Calculated properties

Within HSE06-D3(BJ)//r2SCAN+rVV10, the reaction Si2H6(g) → SiH3* + SiH3* (dissociative adsorption; the two halves go to facing atoms of two dimer rows) at whichever two nearby dimer atoms give the lowest path (bare Si and bare Si) on clean Si(001)-2×1, strained by +3.0% in its plane (2.51 nm² cell) (remark: r2SCAN+rVV10 missed its lab check on barriers; a bare dimer is flat rather than buckled in some state; a barrierless path may exist; a spin crossing wasn't calculated; its electronic state is in doubt; on this stretched face a flat dimer may be lower) is found to have an energy barrier measured from the adsorbed state of 0.62 eV, an apparent activation energy (TS relative to the separated reactants) of -0.19 eV, an energy barrier of the reverse step of 2.39 eV and an overall barrier height, largest energy difference between any state and a later, higher one of 0.62 eV. Within a collision-limit estimate on r2SCAN-D4//PBE0-D3(BJ), the gas-phase reaction InBr3(AsH3) → InBr3 + AsH3 (remark: not checked against measurements) is found to have a log10 of the upper limit to the high-pressure-limit rate constant (s⁻¹) at 200 °C of 11.5, a log10 of the upper limit to the high-pressure-limit rate constant (s⁻¹) at 300 °C of 12.5 and a log10 of the upper limit to the high-pressure-limit rate constant (s⁻¹) at 400 °C of 13.1. Within r2SCAN+rVV10//rev-vdW-DF2, SiH2OC(CH3)(CHC(CH3)(O)) adsorbed on Si-terminated NiSi2(111) (remark: the same calculation in rev-vdW-DF2 missed its lab check) is found to have an E_f (vs. CH4(g), H2O(g), SiH4(g), H2(g)) of 3.46 eV. Within r2SCAN+rVV10, wurtzite AlN co-doped with Li (4.17% of cation sites) and V (4.17% of cation sites) (fully relaxed, single Al44Li2V2N48 SQS) is found to have an average effective coordination number of N of 3.9 and a mean bond length around N of 1.887 Å. An O atom (bonded to 2 Ga and 1 Zn; 3.77 Å from the defect) at interstitial H (charge -1; as a hydroxyl; nearest metals Ga at 2.3 Å, Zn at 2.4 Å, Zn at 2.7 Å, Zn at 2.8 Å and In at 3.0 Å) in amorphous In-Ga-Zn oxide (In:Ga:Zn = 1:3:6) was studied in HSE06 on r2SCAN geometries (remark: such values missed their lab check; a learned potential made the glass; metals trap two of the electrons, and in HSE06 such forms are almost never as stable as charge +1), where its ¹⁷O NMR quadrupolar coupling parameter C_Q equals 5.49 MHz. OsO2 (P4_2/mnm, #136) (r2SCAN-relaxed structure) was studied in PBEsol + Boltzmann transport with a constant relaxation time (remark: the same calculation in r2SCAN missed its lab check on Hall coefficients for a constant mean free path; a component's sign depends on the scattering that is assumed), where its low-field Hall coefficient R_0 for H ∥ a at T = 295 K equals 0.576 ×10⁻¹⁰ m³/C, its ordinary Hall resistivity per unit field ρ_H/B at 295 K for weak B along c (negative for electron-like conduction) equals -1.16 ×10⁻¹⁰ m³/C and its 295 K ordinary Hall coeff. (low field, avg. over directions, − for electrons, + for holes) equals -0.004 ×10⁻¹⁰ m³/C. Within r²SCAN, Ti-doped wurtzite Al0.75Sc0.25N with Ti on 12.5% of cation sites and charge-compensating vacancies on 4.17% of cation sites (0 GPa, one Al28Sc12Ti6N48 quasirandom supercell, lowest of the unconstrained ferroelectric switching paths found, 48 formula units) (remark: not checked against measurements; the saddle is unconfirmed) is found to have a polarisation switching barrier of 32.8 meV per formula unit. Within ωB97M-V//ωB97X-D3(BJ), the gas-phase dissociative ionization e⁻ + Ti(NMe2) → Ti + NMe2⁺ + 2 e⁻ (remark: not checked against measurements; a ground state's spin is unsure; the ion is taken intact, though it has a lower isomer) is found to have a thermochemical reaction threshold ΔE(0 K) of 11.50 eV. V_O near the orthorhombic Hf0.5Zr0.5O2(100)/amorphous Al2O3 interface (0.0 Å into the amorphous Al2O3 from interface 1, total charge +1, reaction: H in the O vacancy → the vacancy + H on a nearby anion) was studied in r²SCAN (remark: one path at one site in one model; not checked against measurements), where its E_TS − E_IS equals 2.69 eV. cyclo[C(CHCH)CHCHCHCH]_ads → cyclo[C(CHC)CHCHCHCH]_ads + H_ads at the rhodium (111) surface was studied in harmonic transition-state theory on rev-vdW-DF2 (remark: this method missed its lab check on barriers), where its log10 of the forward rate coefficient in s⁻¹ at 200 °C equals 8.5, its log10 of the forward rate coefficient in s⁻¹ at 300 °C equals 9.3, its log10 of the forward rate coefficient in s⁻¹ at 400 °C equals 9.9 and its log10 of the reverse rate coefficient in s⁻¹ per surface site at 300 °C, for unit coverages of the reacting species equals 8.3. Within r2SCAN+rVV10, charge-compensated Gd/Ge co-doped polar orthorhombic ZrO2 (Pca2_1) with Gd on 6.25% and Ge on 3.12% of cation sites and vacancies on 1.56% of O sites (fully relaxed, single Zr29Gd2GeO63 SQS) is found to have an average effective coordination number of Gd of 6.8, a mean bond length around Gd of 2.299 Å, an average effective coordination number of Zr of 6.5, a mean bond length around Zr of 2.141 Å, an average effective coordination number of Ge of 4.0 and a mean bond length around Ge of 1.805 Å. The reaction Mo(PhEt)2 → C16H19Mo* + H* (by C-H scission; Mo(PhEt)2 = bis(ethylbenzene)molybdenum) at a full inhibitor layer of pyridine (bound by pyridine → C5H4N* + ½ H2; 4.7 per nm²) on pristine W(110) (1.48 nm² supercell) was studied in r2SCAN+rVV10 (remark: the inhibitors move aside, over an unknown barrier), where its C–H distance between the reacting atoms in the transition state equals 1.56 Å, its H–W distance between the reacting atoms in the transition state equals 1.83 Å and its C–W distance between the reacting atoms in the transition state equals 2.43 Å. the gas-phase reaction GeCl3(OSiH3) → GeCl2(OSiH3) + Cl was studied in ωB97M-V//PBE0-D3(BJ), where its reaction enthalpy for bond cleavage at 298 K equals 377.5 kJ mol⁻¹, its ΔG_r at 298 K and 1 bar equals 337 kJ mol⁻¹, its ΔG_r at 500 K and 1 bar equals 310 kJ mol⁻¹ and its ΔG_r at 700 K and 1 bar equals 282 kJ mol⁻¹. Within HSE06-D3(BJ) on r2SCAN+rVV10 geometries, a parallel MoS2 bilayer at 50% of the in-plane displacement from AbA BcB to AbA CaC (under -2% biaxial strain, stacking listed bottom to top, anions in uppercase) (remark: not checked against measurements; sensitive to the layer spacing, which this method didn't relax) is found to have a total energy relative to the AbA BcB configuration of 23.95 meV per unit cell. the transfer of 2 BeCl2 units from the solid to the gas phase as Be2Cl4 (chain structure, space group Ibam, 2 formula units per primitive cell) was studied in rev-vdW-DF2 (remark: this method missed its lab check on differences between like compounds), where its Δ_subE_ZPE equals -3.4 kJ mol⁻¹. Within PBEsol + non-self-consistent spin-orbit coupling on rescaled r2SCAN geometries, Mo2N (I4_1/amd, #141) (remark: not checked against measurements) is found to have a bulk ballistic G/A along [010] (T = 300 K) of 0.941 ×10¹⁵ S/m². rock-salt MgO with 2 Be for Mg in 16 formula units (one quasi-random cell, (001) film at 0% biaxial strain, space group Cm, pseudocubic axes a ≤ b, single domain at 0 K and fixed strain) was studied in LDA (remark: the same calculation in r2SCAN+rVV10 missed its lab check; r2SCAN+rVV10 misses the rise in permittivity seen in real (Be,Mg)O films), where its mean static dielectric constant ε_0 equals 9.85, its static out-of-plane permittivity equals 9.59, its zero-frequency relative permittivity along a equals 9.60, its total (electronic + ionic) dielectric constant along b equals 10.4 and its static relative permittivity along the c axis equals 9.59. Within r2SCAN (VASP), Al substituting for Ge at an intrinsic stacking fault (ISF) on (111) in Ge (Fd-3m, #227) (net charge 0, dopant plus its carrier, as at high doping levels) is found to have a Bader charge on Al at the site closest to the fault plane of 1.8 e, a closest aluminum–germanium contact at the position nearest the plane of the fault of 2.462 Å, an off-site shift Δr(Al) at the site closest to the fault of 0.01 Å, a Bader charge on Al in the bulk-like region far from the fault of 1.8 e, a shortest nearest-neighbour distance d(Al–Ge) at a site remote from the fault of 2.453 Å and an off-site shift Δr(Al) at a site remote from the fault of 0.00 Å. Within RPBE//rev-vdW-DF2, cyclo[C(CH3)(Si)CHCHCHCH] on Si-terminated PtSi(011) (axes b < a < c) (remark: the same calculation in rev-vdW-DF2 missed its lab check) is found to have a formation energy relative to CH4(g), SiH4(g) and H2(g) of 7.03 eV. Within r2SCAN+rVV10//rev-vdW-DF2, the surface reaction CH2CHCCH2O* + O* ⟶ CHCHCCH2O* + OH* on the Ru(10-15) slab (remark: the same calculation in rev-vdW-DF2 missed its lab check) is found to have a reaction barrier referenced to the separately adsorbed reactants of 1.50 eV. Within r²SCAN, held-flat layered hexagonal Al0.75Sc0.25N with O on the anion sublattice (12.5% of sites) and compensating vacancies on the cation sublattice (4.17% of sites) (fully relaxed, single Al34Sc12N42O6 SQS) (remark: not checked against measurements) is found to have an a-axis lattice parameter of 3.406 Å and a lattice constant c of 4.223 Å. Ir/1H-MoSe2 free-standing monolayer with one Se2 double vacancy, both Se atoms of a column removed (one Ir atom) (saddle-point geometry for through-sheet diffusion) was studied in r2SCAN+rVV10, where its absolute out-of-plane displacement from the sheet mid-plane equals 0.15 Å, its net atomic charge of Ir from Bader analysis equals -0.73 e, its local magnetic moment on the Ir atom from Hirshfeld partitioning equals 0.10 Bohr magnetons, its total magnetisation equals 1 Bohr magnetons, its minimum Ir–Mo separation equals 2.29 Å and its sheet distortion energy (E_dist) equals 3.29 eV. an extra La atom in hydrogenated amorphous silicon carbide (SiC:H) with 42% H (charge +3, Fermi level at mid-gap, mean over cells' lowest sites) was studied in DD-PBE0 on r2SCAN geometries (remark: not checked against measurements; the glass is a bond-switching model), where its formation energy with μ_La set to the energy of an isolated La atom equals -0.85 eV. Within transition-state theory on optB88-vdW//r2SCAN+rVV10, the reaction Hf(NMe2)4 → HfC4H12N2* + C2H6N* + C2H6N* (Hf(NMe2)4 = tetrakis(dimethylamido)hafnium) at a full inhibitor layer of butanethiol (bound by BuSH → C4H9S* + H*; 0.7 per nm²) on dehydrated surface of amorphous SiO2 bearing strained, exposed Si centers and 1.4 free OH groups per square nanometer (lateral cell area 1.45 nm², under 10 Pa of gas) (remark: not checked against measurements; an unconfirmed saddle; one patch of a glass that a learned potential made; the product can fall back, so it assumes a further step that takes 1 s; the slab has a lower form; with estimated vibrations) is found to have a base-10 logarithm of the per-site net rate in s⁻¹ at 150 °C, assuming no competing reactions of -2.4, a base-10 logarithm of the per-site net rate in s⁻¹ at 250 °C, assuming no competing reactions of -2.7 and a base-10 logarithm of the per-site net rate in s⁻¹ at 350 °C, assuming no competing reactions of -5.5.